Calculated properties

cubic Li<sub>4</sub>SnO<sub>4</sub> [P-43m] by r²SCANh -> net magnetization 0.00 μB/atom
monoclinic K<sub>4</sub>Fe(CN)<sub>5</sub> [Cm] by DFT-r2SCAN (remark: the magnetic order is undecided) -> net magnetization 0.20 μB/atom